Relaxed structures from a DFT study of a Si vacancy near the interface of SiO2 on the polar faces of 4H-SiC (model 4)

They can include metastable forms and reference structures, such as a clean host or a free molecule. Learned potentials proposed many of the starting structures, and made any amorphous part.

A periodic cell (C92H8O62Si117), relaxed in r2SCAN:
279
Lattice="11.0972 0 0 -0.4268 11.089 0 -0.2095 -0.4619 25.8273" pbc="T T T"
C 10.2 9.208 0.547
C 8.874 4.113 0.643
C 1.637 0.387 0.705
C 9.725 1.115 0.71
C 6.702 1.91 0.69
C 0.754 3.324 0.703
C -0.057 6.271 0.75
C 7.166 9.957 0.686
C 4.17 10.658 0.743
C 3.761 2.565 0.833
C 5.912 4.709 0.814
C 2.942 5.523 0.771
C 8.034 7.025 0.79
C 5.06 7.732 0.831
C 2.174 8.553 0.757
Si 6.303 0.145 1.261
Si 0.339 1.602 1.331
Si 8.441 2.364 1.296
Si 10.585 4.561 1.336
Si 1.67 6.777 1.288
Si 9.759 7.513 1.304
Si 0.791 9.739 1.299
Si 8.909 10.453 1.256
Si 3.34 0.832 1.381
Si 2.471 3.809 1.354
Si 7.619 5.297 1.373
Si 4.636 6.001 1.366
Si 6.76 8.232 1.386
Si 5.436 3.05 1.52
Si 3.83 8.967 1.52
C 6.34 0.122 3.205
C 0.349 1.596 3.217
C 8.462 2.342 3.211
C 10.596 4.548 3.231
C 1.652 6.775 3.197
C 9.756 7.516 3.214
C 0.779 9.716 3.197
C 8.902 10.456 3.18
C 3.345 0.838 3.273
C 2.485 3.806 3.255
C 7.619 5.287 3.264
C 4.65 6.014 3.268
C 6.767 8.251 3.27
C 5.47 3.054 3.354
C 3.796 8.982 3.355
Si 9.743 1.097 3.839
Si -0.058 6.283 3.842
Si 10.174 9.231 3.844
Si 1.634 0.34 3.858
Si 6.772 1.827 3.893
Si 3.753 2.566 3.916
Si 0.778 3.314 3.866
Si 8.899 4.054 3.872
Si 5.919 4.794 3.913
Si 2.924 5.541 3.862
Si 8.055 7.018 3.874
Si 5.075 7.742 3.921
Si 2.057 8.501 3.876
Si 7.193 9.98 3.855
Si 4.199 10.715 3.927
C 1.504 0.454 5.689
C 9.734 1.101 5.742
C -0.073 6.261 5.737
C 1.996 8.347 5.697
C 10.163 9.23 5.738
C 6.789 1.848 5.78
C 3.778 2.58 5.789
C 0.785 3.312 5.753
C 8.905 4.049 5.762
C 5.924 4.799 5.789
C 2.926 5.544 5.751
C 8.049 7.011 5.765
C 5.073 7.756 5.793
C 7.208 9.978 5.754
C 4.391 10.777 5.774
Si 8.045 0.605 6.41
Si 5.071 1.36 6.442
Si 2.083 2.069 6.402
Si 10.182 2.815 6.396
Si 7.208 3.568 6.414
Si 4.211 4.309 6.395
Si 1.221 5.048 6.375
Si 9.326 5.774 6.386
Si 6.343 6.522 6.413
Si 3.354 7.297 6.395
Si 0.35 8.013 6.384
Si 8.473 8.738 6.388
Si 5.498 9.478 6.435
Si 10.595 10.942 6.386
C -0.056 -0.119 8.277
C 8.061 0.611 8.31
C 5.095 1.365 8.326
C 2.082 2.111 8.282
C 10.191 2.822 8.303
C 7.218 3.57 8.313
C 4.223 4.304 8.275
C 1.228 5.049 8.262
C 9.335 5.782 8.28
C 6.343 6.524 8.299
C 3.371 7.263 8.278
C 0.367 8.01 8.277
C 8.484 8.746 8.284
C 5.524 9.484 8.325
C 2.555 10.246 8.45
Si 1.66 0.392 8.865
Si 9.762 1.097 8.941
Si 3.797 2.587 8.907
Si 0.799 3.338 8.915
Si 8.926 4.063 8.939
Si 5.924 4.795 8.917
Si 2.941 5.53 8.881
Si -0.051 6.273 8.886
Si 8.05 7.016 8.899
Si 5.07 7.764 8.93
Si 2.092 8.494 8.861
Si 10.189 9.251 8.9
Si 7.226 9.979 8.949
Si 4.257 10.724 8.935
Si 6.796 1.851 8.954
C 2.947 5.517 10.75
C 1.674 0.395 10.761
C 3.801 2.581 10.776
C 0.801 3.346 10.815
C 8.933 4.069 10.846
C 5.919 4.789 10.801
C -0.043 6.274 10.761
C 8.046 7.016 10.769
C 5.067 7.766 10.822
C 2.093 8.504 10.766
C 10.196 9.259 10.779
C 9.758 1.096 10.851
C 6.795 1.851 10.851
C 7.225 9.984 10.852
C 4.239 10.714 10.863
Si 9.771 7.516 11.337
Si 3.381 0.883 11.435
Si 0.376 1.614 11.415
Si 2.533 3.792 11.419
Si 7.621 5.291 11.424
Si 4.634 6.03 11.403
Si 1.676 6.752 11.352
Si 6.786 8.256 11.441
Si 0.822 9.76 11.358
Si 6.375 0.127 11.496
Si 8.498 2.351 11.5
Si 5.481 3.063 11.453
Si 10.637 4.588 11.499
Si 3.775 8.983 11.483
Si 8.928 10.45 11.526
C 1.712 6.704 13.196
C 9.764 7.514 13.155
C 0.862 9.807 13.203
C 0.364 1.617 13.274
C 2.646 3.675 13.322
C 7.582 5.279 13.308
C 4.615 6.033 13.274
C 6.792 8.248 13.333
C 6.366 0.127 13.395
C 3.414 1.035 13.357
C 8.479 2.363 13.424
C 5.326 3.017 13.371
C 10.666 4.612 13.51
C 3.751 8.982 13.461
C 8.935 10.42 13.558
C 3.789 2.581 13.79
Si 8.112 7.019 13.832
Si 1.681 0.425 13.875
Si 5.827 4.779 13.905
Si 2.946 5.468 13.88
Si 0.018 6.485 13.944
Si 5.101 7.711 13.939
Si 1.918 8.433 13.934
Si 10.366 9.11 13.949
Si 9.793 1.114 14.013
Si 6.745 1.867 14.02
Si 0.876 3.291 13.971
Si 8.878 4.117 14.032
Si 4.202 10.762 13.981
Si 7.15 9.941 14.078
H 3.77 2.594 14.884
C 0.4 8.02 15.16
O 8.437 6.982 15.446
O 1.507 0.449 15.524
O 5.655 4.897 15.535
O 2.816 5.445 15.511
O 10.067 1.222 15.646
O 0.903 3.025 15.616
O 5.369 7.502 15.557
O 4.251 10.679 15.625
O 6.929 1.927 15.65
O 8.61 4.35 15.657
O 6.765 9.86 15.705
Si 0.483 1.545 16.186
H 0.403 8.076 16.241
Si 8.454 5.746 16.5
Si 5.606 6.204 16.517
Si 5.447 10.211 16.625
Si 2.89 5.502 17.122
Si 6.712 1.852 17.247
O 7.041 6.019 17.306
O 9.78 5.743 17.411
O 1.438 6.112 17.534
O 4.3 6.265 17.483
O 6.25 0.356 17.588
O 5.497 2.857 17.579
O 0.581 1.464 17.773
O 4.859 9.191 17.764
O 3.176 4.111 17.902
O 8.002 2.044 18.222
Si -0.028 6.218 18.24
O -0.36 7.774 18.573
Si 4.45 3.434 18.659
O 10.482 10.393 19.143
Si 0.232 0.883 19.236
Si 4.567 9.624 19.315
O 3.921 -0.26 19.454
O 3.732 2.292 19.5
O 0.044 5.247 19.555
Si -0.029 8.963 19.62
O 5.382 4.316 19.675
O 10.11 1.793 19.812
Si 8.49 1.98 19.784
O 1.573 9.019 19.758
O 5.943 10.007 20.013
O 1.574 0.938 20.141
Si 3.194 0.97 20.201
O 2.245 6.478 20.23
O 4.018 8.372 20.193
O 7.911 3.385 20.398
Si 2.517 8.031 20.625
O 7.951 0.764 20.728
Si 1.083 5.461 20.759
Si 6.425 3.891 20.857
O 8.242 9.271 20.93
O 10.568 8.492 21.09
Si 7.059 10.348 21.086
O 1.813 4.161 21.398
O 5.791 2.597 21.586
O 8.567 6.747 21.723
O 3.641 1.073 21.767
Si 9.143 8.258 21.795
O 6.527 5.142 21.875
O 0.391 6.18 22.035
O 2.135 8.219 22.205
Si 4.564 2.159 22.522
O 6.552 10.076 22.607
Si 7.48 6.104 22.748
Si 2.441 4.376 22.899
O 3.78 3.509 22.956
Si 1.385 7.028 23.032
O 2.611 5.957 23.3
O 6.629 7.378 23.374
O 9.175 8.566 23.4
Si 6.242 8.946 23.734
O 5.197 1.538 23.887
O 8.228 5.171 23.887
O 4.635 9.033 23.947
O 7.642 2.545 24.048
O 2.964 -0.349 24.141
O 0.996 1.434 24.103
O 10.11 3.247 24.089
O 1.458 3.935 24.077
O -0.03 10.063 24.072
O 0.322 7.471 24.173
Si 10.363 8.682 24.511
Si 8.643 3.726 24.576
Si 1.467 0.004 24.677
Si 0.466 2.846 24.685
Si 6.262 2.272 24.864
Si 3.461 9.623 24.876
O 7.03 9.462 25.058
O 5.732 3.833 25.222
O 2.45 8.323 25.197
H 9.515 0.66 25.437
H 2.781 5.065 25.509
H -0.278 5.792 25.482
H 7.781 6.563 25.527
H 3.618 2.11 25.567
H 4.791 7.278 25.565

A periodic cell (C92H8O62Si117, charge +1, net moment 1 μB), relaxed in r2SCAN:
279
Lattice="11.0972 0 0 -0.4268 11.089 0 -0.2095 -0.4619 25.8273" pbc="T T T"
C 10.212 9.21 0.547
C 8.884 4.119 0.637
C 1.644 0.39 0.701
C 9.735 1.12 0.707
C 6.712 1.917 0.68
C 0.762 3.328 0.702
C 7.177 9.959 0.67
C 4.181 10.664 0.734
C 3.769 2.573 0.823
C 5.921 4.713 0.806
C 2.949 5.531 0.771
C -0.047 6.276 0.751
C 8.045 7.029 0.786
C 5.07 7.733 0.822
C 2.184 8.558 0.754
Si 6.317 0.154 1.239
Si 8.92 10.457 1.247
Si 0.348 1.608 1.325
Si 8.45 2.372 1.286
Si 2.477 3.815 1.346
Si 10.591 4.566 1.33
Si 1.677 6.783 1.287
Si 9.768 7.519 1.301
Si 0.8 9.745 1.295
Si 3.348 0.84 1.362
Si 7.629 5.302 1.366
Si 4.645 6.005 1.358
Si 6.77 8.236 1.375
Si 5.445 3.054 1.51
Si 3.843 8.97 1.504
C 6.361 0.127 3.181
C 0.357 1.603 3.219
C 8.473 2.348 3.205
C 10.604 4.555 3.229
C 1.662 6.78 3.204
C 9.766 7.521 3.214
C 0.794 9.721 3.205
C 8.915 10.459 3.177
C 3.358 0.845 3.259
C 5.479 3.057 3.346
C 2.493 3.809 3.25
C 7.627 5.291 3.26
C 4.659 6.015 3.263
C 6.777 8.253 3.263
C 3.812 8.984 3.343
Si 1.65 0.353 3.84
Si 9.75 1.1 3.835
Si -0.051 6.287 3.842
Si 10.185 9.234 3.845
Si 7.205 9.98 3.844
Si 6.784 1.83 3.881
Si 3.763 2.571 3.907
Si 0.786 3.324 3.864
Si 8.907 4.058 3.869
Si 5.929 4.795 3.909
Si 2.936 5.54 3.86
Si 8.064 7.02 3.871
Si 5.088 7.74 3.913
Si 2.081 8.502 3.864
Si 4.228 10.72 3.876
C 1.485 0.516 5.683
C 9.739 1.108 5.739
C 2.934 5.533 5.75
C -0.069 6.271 5.737
C 2.018 8.302 5.702
C 10.176 9.238 5.741
C 7.21 9.981 5.747
C 4.428 10.784 5.714
C 6.793 1.848 5.771
C 3.779 2.582 5.783
C 0.781 3.33 5.751
C 8.907 4.054 5.759
C 5.93 4.799 5.785
C 8.055 7.015 5.762
C 5.08 7.749 5.787
Si 8.047 0.605 6.412
Si 5.073 1.37 6.433
Si 2.082 2.111 6.413
Si 10.182 2.822 6.402
Si 7.212 3.568 6.415
Si 4.22 4.307 6.399
Si 1.224 5.055 6.382
Si 9.33 5.776 6.39
Si 6.353 6.518 6.415
Si 3.379 7.261 6.409
Si 0.344 8.004 6.402
Si 8.477 8.738 6.392
Si 5.508 9.464 6.426
Si 10.586 10.948 6.402
C -0.069 -0.117 8.283
C 8.051 0.609 8.308
C 5.079 1.355 8.314
C 2.073 2.114 8.286
C 10.184 2.821 8.305
C 7.21 3.565 8.311
C 4.219 4.301 8.275
C 1.223 5.049 8.265
C 9.328 5.779 8.281
C 6.338 6.522 8.298
C 3.366 7.256 8.285
C 0.356 8.005 8.284
C 8.476 8.745 8.284
C 5.508 9.481 8.314
C 2.512 10.23 8.45
Si 1.638 0.397 8.883
Si 9.748 1.099 8.95
Si 3.788 2.586 8.913
Si 0.788 3.341 8.927
Si 8.917 4.061 8.945
Si 5.918 4.793 8.923
Si 2.935 5.524 8.892
Si -0.062 6.267 8.897
Si 8.043 7.013 8.905
Si 5.064 7.759 8.937
Si 2.077 8.477 8.882
Si 10.177 9.25 8.911
Si 4.24 10.718 8.938
Si 6.783 1.848 8.954
Si 7.213 9.978 8.95
C 1.661 0.394 10.765
C 6.782 1.845 10.847
C 3.793 2.577 10.777
C 0.791 3.344 10.82
C 8.923 4.065 10.848
C 5.911 4.786 10.802
C 2.939 5.512 10.755
C -0.052 6.269 10.767
C 8.038 7.013 10.77
C 5.059 7.763 10.824
C 2.083 8.494 10.774
C 10.185 9.257 10.783
C 7.212 9.98 10.85
C 9.747 1.093 10.853
C 4.22 10.707 10.854
Si 9.76 7.513 11.345
Si 3.368 0.881 11.442
Si 0.364 1.612 11.424
Si 2.523 3.788 11.428
Si 7.611 5.288 11.431
Si 4.626 6.026 11.41
Si 1.666 6.746 11.365
Si 6.777 8.252 11.447
Si 0.812 9.756 11.367
Si 6.359 0.122 11.496
Si 8.485 2.348 11.506
Si 5.471 3.061 11.458
Si 10.626 4.584 11.511
Si 3.763 8.976 11.491
Si 8.915 10.448 11.534
C 1.702 6.698 13.205
C 9.755 7.511 13.16
C 0.853 9.804 13.208
C 0.354 1.614 13.278
C 2.637 3.669 13.326
C 7.573 5.275 13.31
C 4.605 6.029 13.277
C 6.783 8.244 13.335
C 6.353 0.123 13.391
C 3.404 1.03 13.358
C 8.468 2.359 13.424
C 5.316 3.013 13.372
C 10.655 4.608 13.514
C 3.741 8.977 13.464
C 8.923 10.417 13.558
C 3.781 2.576 13.794
Si 8.103 7.014 13.841
Si 1.672 0.422 13.882
Si 5.818 4.774 13.913
Si 2.938 5.462 13.89
Si 5.093 7.706 13.947
Si 1.908 8.428 13.942
Si 9.784 1.11 14.02
Si 6.735 1.861 14.024
Si 0.866 3.286 13.979
Si 8.867 4.112 14.04
Si 0.008 6.481 13.954
Si 10.357 9.106 13.957
Si 4.192 10.757 13.987
Si 7.138 9.937 14.082
H 3.763 2.588 14.887
C 0.39 8.017 15.166
O 1.497 0.446 15.527
O 5.645 4.893 15.539
O 2.808 5.437 15.517
O 8.431 6.974 15.451
O 10.059 1.218 15.649
O 6.921 1.918 15.65
O 0.893 3.021 15.62
O 5.364 7.496 15.56
O 4.244 10.678 15.627
O 8.597 4.344 15.66
O 6.755 9.858 15.703
Si 0.474 1.541 16.194
H 0.393 8.072 16.247
Si 8.446 5.739 16.509
Si 5.597 6.199 16.526
Si 5.439 10.21 16.631
Si 2.881 5.494 17.131
Si 6.709 1.849 17.25
O 7.032 6.014 17.311
O 9.774 5.733 17.413
O 1.428 6.104 17.537
O 4.29 6.262 17.486
O 6.246 0.353 17.592
O 5.495 2.856 17.577
O 0.577 1.461 17.779
O 4.851 9.186 17.762
O 3.171 4.104 17.906
O 8.005 2.044 18.216
Si -0.036 6.209 18.246
O -0.369 7.765 18.576
Si 4.448 3.428 18.66
O 10.484 10.386 19.144
Si 0.232 0.876 19.242
Si 4.569 9.611 19.318
O 3.928 -0.27 19.468
O 3.736 2.283 19.502
O 0.036 5.237 19.56
Si -0.027 8.955 19.617
O 5.379 4.313 19.675
O 1.576 9.007 19.747
O 10.11 1.785 19.817
Si 8.491 1.98 19.779
O 5.955 9.979 20.005
O 1.576 0.929 20.144
Si 3.195 0.962 20.204
O 2.24 6.466 20.234
O 4.02 8.357 20.192
O 7.914 3.386 20.392
Si 2.517 8.021 20.619
O 7.939 0.765 20.718
Si 1.078 5.45 20.761
Si 6.428 3.889 20.851
O 8.258 9.282 20.935
O 10.58 8.486 21.092
Si 7.063 10.346 21.076
O 1.811 4.152 21.405
O 5.799 2.593 21.584
O 8.567 6.749 21.713
O 3.64 1.074 21.772
Si 9.151 8.257 21.79
O 6.53 5.137 21.875
O 0.388 6.169 22.041
O 2.135 8.215 22.201
Si 4.57 2.16 22.514
O 6.554 10.078 22.6
Si 7.483 6.105 22.737
Si 2.453 4.375 22.896
O 3.794 3.513 22.954
Si 1.387 7.022 23.024
O 2.617 5.956 23.3
O 6.634 7.377 23.373
O 9.183 8.555 23.401
Si 6.251 8.946 23.721
O 5.203 1.541 23.885
O 8.234 5.18 23.885
O 4.645 9.031 23.949
O 7.656 2.55 24.043
O 2.969 -0.344 24.138
O 0.992 1.434 24.102
O 10.123 3.262 24.086
O 1.483 3.931 24.089
O -0.025 10.06 24.07
O 0.336 7.468 24.179
Si 10.373 8.676 24.501
Si 8.652 3.737 24.564
Si 1.47 0.005 24.666
Si 0.475 2.851 24.678
Si 6.271 2.279 24.849
Si 3.468 9.626 24.864
O 7.044 9.462 25.048
O 5.743 3.839 25.217
O 2.457 8.329 25.199
H 9.529 0.664 25.434
H 2.781 5.077 25.507
H -0.265 5.801 25.483
H 7.797 6.565 25.522
H 3.628 2.123 25.557
H 4.805 7.277 25.556

A periodic cell (C92H8O62Si117, charge -1, net moment 1 μB), relaxed in r2SCAN:
279
Lattice="11.0972 0 0 -0.4268 11.089 0 -0.2095 -0.4619 25.8273" pbc="T T T"
C 8.882 4.119 0.642
C 10.211 9.214 0.552
C 1.644 0.392 0.706
C 9.732 1.121 0.711
C 6.71 1.916 0.686
C 0.76 3.331 0.704
C 7.175 9.961 0.683
C 4.18 10.662 0.735
C 3.767 2.572 0.828
C 5.919 4.714 0.813
C 2.948 5.529 0.773
C -0.047 6.278 0.755
C 8.044 7.03 0.79
C 5.07 7.734 0.824
C 2.182 8.556 0.759
Si 6.315 0.148 1.26
Si 0.345 1.609 1.337
Si 8.448 2.37 1.302
Si 10.592 4.57 1.344
Si 1.679 6.783 1.304
Si 9.768 7.519 1.313
Si 0.805 9.744 1.312
Si 8.917 10.459 1.263
Si 3.349 0.838 1.38
Si 2.479 3.815 1.36
Si 7.626 5.303 1.377
Si 4.643 6.005 1.369
Si 6.769 8.236 1.388
Si 5.443 3.054 1.522
Si 3.841 8.968 1.517
C 6.35 0.126 3.187
C 0.355 1.605 3.216
C 8.467 2.349 3.212
C 10.601 4.559 3.234
C 1.662 6.786 3.208
C 9.765 7.525 3.217
C 0.796 9.724 3.209
C 8.912 10.46 3.183
C 3.355 0.843 3.263
C 2.49 3.811 3.255
C 7.625 5.293 3.264
C 4.656 6.016 3.266
C 6.776 8.255 3.268
C 3.811 8.983 3.343
C 5.475 3.058 3.351
Si 9.749 1.104 3.843
Si 1.643 0.359 3.854
Si 6.776 1.827 3.893
Si 3.757 2.567 3.918
Si 0.782 3.324 3.872
Si 8.904 4.061 3.877
Si 5.924 4.797 3.916
Si 2.93 5.543 3.872
Si -0.049 6.294 3.853
Si 8.063 7.025 3.878
Si 5.083 7.744 3.923
Si 2.082 8.507 3.898
Si 10.188 9.24 3.855
Si 7.2 9.986 3.855
Si 4.218 10.717 3.919
C 1.49 0.51 5.68
C 9.734 1.106 5.743
C -0.067 6.284 5.745
C 2.041 8.359 5.721
C 10.183 9.239 5.745
C 4.361 10.755 5.74
C 6.779 1.846 5.779
C 3.778 2.575 5.787
C 0.782 3.336 5.756
C 8.905 4.056 5.764
C 5.929 4.797 5.788
C 2.939 5.534 5.757
C 8.058 7.016 5.765
C 5.081 7.748 5.79
C 7.211 9.975 5.753
Si 8.042 0.607 6.403
Si 5.056 1.335 6.422
Si 2.075 2.101 6.402
Si 10.182 2.823 6.395
Si 7.208 3.561 6.41
Si 4.213 4.302 6.393
Si 1.222 5.059 6.375
Si 9.336 5.781 6.386
Si 6.349 6.523 6.411
Si 3.361 7.283 6.399
Si 0.374 8.022 6.393
Si 8.482 8.747 6.385
Si 5.485 9.485 6.413
Si 10.594 10.957 6.39
C -0.062 -0.118 8.28
C 8.054 0.609 8.307
C 5.079 1.349 8.315
C 2.074 2.107 8.284
C 10.186 2.82 8.303
C 7.212 3.563 8.311
C 4.22 4.299 8.276
C 1.224 5.047 8.265
C 9.332 5.779 8.282
C 6.341 6.52 8.298
C 3.365 7.257 8.284
C 0.363 8.006 8.286
C 8.479 8.745 8.284
C 5.508 9.482 8.312
C 2.518 10.227 8.414
Si 1.669 0.37 8.867
Si 9.756 1.093 8.937
Si 6.778 1.839 8.942
Si 3.79 2.576 8.899
Si 0.796 3.333 8.915
Si 8.919 4.059 8.934
Si 5.918 4.79 8.912
Si 2.938 5.529 8.881
Si -0.053 6.274 8.887
Si 8.046 7.015 8.894
Si 5.061 7.763 8.92
Si 2.091 8.511 8.869
Si 10.187 9.25 8.897
Si 7.209 9.976 8.937
Si 4.209 10.704 8.918
C 1.659 0.397 10.766
C 6.784 1.843 10.846
C 3.793 2.574 10.774
C 0.793 3.341 10.818
C 8.924 4.064 10.845
C 5.912 4.784 10.8
C 2.94 5.511 10.754
C -0.05 6.268 10.766
C 8.04 7.013 10.768
C 5.061 7.762 10.821
C 2.083 8.485 10.778
C 10.189 9.256 10.781
C 7.214 9.98 10.847
C 9.749 1.093 10.851
C 4.227 10.706 10.857
Si 9.765 7.513 11.334
Si 3.369 0.874 11.429
Si 0.37 1.606 11.415
Si 5.471 3.057 11.446
Si 2.526 3.785 11.415
Si 7.614 5.287 11.419
Si 4.627 6.026 11.398
Si 1.67 6.749 11.358
Si 6.778 8.252 11.434
Si 0.82 9.755 11.356
Si 6.356 0.118 11.486
Si 8.487 2.344 11.493
Si 10.629 4.583 11.495
Si 3.762 8.978 11.476
Si 8.919 10.446 11.517
C 1.703 6.694 13.206
C 9.757 7.51 13.156
C 0.854 9.802 13.207
C 0.354 1.613 13.28
C 2.638 3.668 13.322
C 7.575 5.275 13.307
C 4.607 6.028 13.274
C 6.785 8.244 13.332
C 6.356 0.122 13.393
C 3.405 1.029 13.357
C 8.469 2.358 13.422
C 5.318 3.012 13.368
C 10.656 4.606 13.511
C 3.743 8.976 13.466
C 8.926 10.415 13.558
C 3.781 2.575 13.79
Si 8.105 7.016 13.827
Si 1.673 0.42 13.872
Si 5.82 4.773 13.899
Si 2.938 5.461 13.876
Si 0.009 6.478 13.945
Si 5.092 7.708 13.935
Si 1.91 8.427 13.934
Si 10.358 9.107 13.947
Si 9.784 1.11 14.01
Si 6.736 1.86 14.012
Si 0.866 3.286 13.968
Si 8.87 4.111 14.027
Si 4.192 10.757 13.975
Si 7.142 9.938 14.071
H 3.764 2.589 14.884
C 0.389 8.015 15.162
O 8.428 6.978 15.445
O 1.501 0.447 15.526
O 5.653 4.89 15.533
O 2.818 5.431 15.514
O 10.056 1.218 15.649
O 6.92 1.922 15.647
O 0.893 3.025 15.618
O 5.364 7.497 15.557
O 4.245 10.682 15.624
O 8.607 4.344 15.657
O 6.76 9.858 15.704
Si 0.474 1.543 16.178
H 0.392 8.075 16.244
Si 8.449 5.74 16.495
Si 5.603 6.198 16.511
Si 5.441 10.211 16.618
Si 2.889 5.496 17.119
Si 6.71 1.847 17.24
O 7.037 6.012 17.306
O 9.773 5.741 17.414
O 1.437 6.106 17.535
O 4.3 6.258 17.483
O 6.244 0.353 17.589
O 5.502 2.857 17.585
O 0.575 1.465 17.77
O 4.852 9.191 17.761
O 3.174 4.109 17.909
O 8.003 2.036 18.216
Si -0.031 6.214 18.236
O -0.361 7.77 18.576
Si 4.452 3.435 18.659
O 10.487 10.39 19.14
Si 0.234 0.882 19.23
Si 4.573 9.62 19.312
O 3.931 -0.261 19.468
O 3.737 2.29 19.501
O 0.044 5.247 19.556
Si -0.025 8.96 19.617
O 5.381 4.319 19.677
O 10.109 1.785 19.813
Si 8.488 1.975 19.777
O 1.578 9.017 19.75
O 5.956 9.987 20.005
O 1.578 0.936 20.135
Si 3.197 0.971 20.205
O 2.247 6.477 20.226
O 4.021 8.369 20.19
O 7.911 3.381 20.39
Si 2.52 8.03 20.621
O 7.944 0.762 20.721
Si 1.085 5.463 20.759
Si 6.429 3.892 20.855
O 8.256 9.279 20.934
O 10.577 8.496 21.09
Si 7.062 10.344 21.084
O 1.816 4.163 21.397
O 5.792 2.6 21.584
O 8.575 6.753 21.721
O 3.641 1.081 21.77
Si 9.154 8.264 21.801
O 6.539 5.144 21.869
O 0.397 6.185 22.034
O 2.138 8.222 22.199
Si 4.569 2.164 22.526
O 6.552 10.074 22.601
Si 7.49 6.106 22.748
Si 2.442 4.379 22.9
O 3.784 3.515 22.955
Si 1.389 7.034 23.034
O 2.617 5.961 23.294
O 6.633 7.379 23.365
O 9.184 8.57 23.404
Si 6.244 8.946 23.735
O 5.206 1.544 23.885
O 8.241 5.173 23.881
O 4.637 9.035 23.94
O 7.647 2.553 24.042
O 2.967 -0.35 24.136
O 1.009 1.441 24.104
O 10.116 3.244 24.087
O 1.455 3.942 24.073
O -0.026 10.071 24.07
O 0.324 7.477 24.169
Si 10.37 8.691 24.521
Si 8.651 3.729 24.581
Si 1.474 0.008 24.682
Si 0.471 2.849 24.692
Si 6.271 2.279 24.867
Si 3.465 9.625 24.877
O 7.04 9.456 25.051
O 5.742 3.84 25.218
O 2.452 8.326 25.191
H 9.519 0.666 25.438
H 2.783 5.073 25.511
H -0.267 5.798 25.488
H 7.795 6.57 25.527
H 3.623 2.122 25.562
H 4.804 7.275 25.559
